Computed values

r²SCAN run on Ta5Si3N in P63/mcm finished: plasma frequency = 3.76 eV, rms Fermi velocity = 4.84 ×10⁵ m/s, resistivity times mean free path = 18.2 ×10⁻¹⁶ Ω m², lowest plasma frequency = 3.27 eV, highest plasma frequency = 4.59 eV, resistivity times mean free path along best axis = 12.0 ×10⁻¹⁶ Ω m²
r²SCAN run on Zn3CuLa3 in Imm2 finished: shear modulus = 13.1 GPa, Young's modulus = 35.8 GPa, Poisson ratio = 0.37, density = 6.54 g/cm³, hydrostatic bulk modulus = 44.5 GPa, universal anisotropy index = 5.1
r2SCAN+rVV10 run on YSbAt6 in C2 finished: mean Bader basin volume (Y) = 16.7 Å³, mean Bader basin volume (Sb) = 24.9 Å³, mean Bader basin volume (At) = 52.7 Å³
r²SCAN run on Al7Cu5Sr in Imm2 finished: field gradient Vzz (Sr) = -0.50 ×10²¹ V/m², field gradient's asymmetry (Sr) = 0.89, quadrupole coupling size (Sr) = 3.70 MHz, highest NQR line (Sr) = 0.575 MHz
r2SCAN+rVV10 run on C8H9F8N4NiSb in P4/nmm finished: electron density of states mass = 4.7 m_e, effective density of conduction states at 300 K = 2.6e+20 per cm³, distance to the next conduction band of its spin = 0.00 eV, hole mass = 22 m_e, hole density of states mass = 16 m_e, effective density of valence states at 300 K = 1.5e+21 per cm³
r²SCAN run on Ni6Pt5 in P1 finished: mean Bader charge (Ni) = 0.35 e, mean Bader charge (Pt) = -0.42 e
HSE06 run on Ga2InAgCl8 in P-3 finished: calculated least direct gap = 4.81 eV, calculated band gap with spin-orbit coupling = 4.71 eV
r²SCAN run on Ir2Rh3Mo4 in C2/m finished: energy of formation = -0.20 eV per atom
r²SCAN run on Co6LaAs4 in P-6m2 finished: mean Bader basin volume (La) = 18.7 Å³, mean Bader basin volume (Co) = 11.6 Å³, mean Bader basin volume (As) = 16.7 Å³
r²SCAN run on CuSr2Si3 in Fmmm finished: unscreened plasma energy of free electrons = 1.71 eV, least unscreened plasma energy over polarisations = 1.28 eV, lowest plasmon = 13.12 eV, sunlight absorbed by an opaque piece = 60 %, daylight through a 10 nm film = 34 %, width of hyperbolic range = 0.00 eV
r2SCAN+U run on TiRbP2O7 in P2_1/c finished: mean Bader basin volume (Rb) = 26.0 Å³, mean Bader basin volume (Ti) = 8.3 Å³, mean Bader basin volume (P) = 2.8 Å³, mean Bader basin volume (O) = 16.1 Å³
r2SCAN shifted to the HSE06 gap run on LiEu4(CN2)3I3 in P63/mmc finished: refractive index at long wavelengths = 2.08, electronic permittivity = 4.34, refractive index at 589 nm = 2.22, birefringence at long wavelengths = 0.132, birefringence at 589 nm = 0.121, onset of direct absorption at 1 per μm = 2.30 eV